Computed values

Calculations on Sn2CdSrP4 [I-4, no. 82] with r2SCAN meta-GGA (remark: without LO-TO splitting) yield a maximum zone-center phonon frequency (no LO-TO splitting) of 350 cm-1.

Calculations on Ca4Sr2TeSeS4 [C2, no. 5] with rev-vdW-DF2 (remark: doubtful: it includes the strain energy of another functional's geometry) yield a formation energy of -2.19 eV per atom.

Calculations on ordered MgBiS2I0.5Br0.5 [Cm, no. 8] with r2SCAN meta-GGA yield an average bond length from Br to its 2 closest atoms of 2.630 Å and an average bond length from I to its 2 closest atoms of 2.883 Å.

Calculations on NaGeCl3 [R3c, no. 161] (+0.75% biaxial strain in the (0001) plane) with GGA-PBEsol yield a static dielectric constant ε_0 of 7.4.

With rev-vdW-DF2, we obtain for TiTa2WN4 [P3m1] a formation energy of -1.22 eV per atom.

Calculations on NaBeN [Cmce] with GGA-PBEsol yield a formation energy of -0.67 eV per atom.

With r2SCAN+D3(BJ), we obtain for Hg4TeSe3 [Pm] a crystal density of 8.324 g cm⁻³, an average distance from each atom to its closest neighbor of 2.607 Å, a unit cell dimension a of 6.281 Å, a b lattice parameter of 4.264 Å, a unit-cell parameter c of 8.692 Å and a conventional unit-cell parameter β of 90.27 deg.

With WC, we obtain for LaSrSi2 [Pmc2_1, no. 26] (remark: doubtful: it includes the strain energy of another functional's geometry) a formation energy of -0.61 eV per atom.